First-principles data

Within GGA-PBEsol, the band of the bend of OH bonded to Ir and Si (one mode per cell) at the reacting site after the step O-H* + Ir(EtCp)(cod) → O-Ir(cod)* + EtCpH (cod = 1,5-cyclooctadiene) on (101)-oriented alpha-cristobalite SiO2 with 4.9 Q3 Si-OH surface sites per nm² (1.6 nm² cell) (remark: such values missed their lab check in r2SCAN+rVV10; another conformer than in r2SCAN+rVV10; the product may have lower forms) is found to have a harmonic wavenumber of 1090 cm-1.